Simulation summary

a-InGaZnO4 cooled at a rate of 270 × 10¹² K/s, In atom (bonded to 6 O at 2.08 to 2.33 Å), defect-free, quenched sample 6
functional: r2SCAN with semicore states
remark: such values missed their lab check, which had only other elements; a learned potential made the glass
quadrupole coupling constant C_Q of ¹¹⁵In: 167 MHz